First-principles data

formula & symmetry & case & theory & result \\
\hline
GaAlCo$_{6}$ & P4/mmm, tetragonal & 1/1 superlattice & PBEsol+DMFT & maximum PM-phase persistent d-shell moment 0.917 Bohr magnetons; highest instantaneous on-site magnetic moment of the d electrons 1.625 Bohr magnetons; mass enhancement m*/m 2.119 \\
Ga2GeTe & R-3m & - & DFT-PBEsol & formation energy -0.01 eV per atom \\
sodium niobate & P4mm, tetragonal & - & r2SCAN+rVV10 & 50th-percentile optical transition energy 6.098 eV \\
KRbTiCl5 & Pmm2 & 2 + 2 superlattice & DFT-PBEsol & cell volume per atom 28.9 Å^3/atom \\